Computed values

Q: What does r2SCAN+rVV10 give for Ru2IrO7 in C2/c?
A: The density is 8.04 g/cm³, the energy above competing phases is 4 meV/atom, the cohesive energy is 5.14 eV/atom and the states at Fermi level is 0.20 per eV per atom.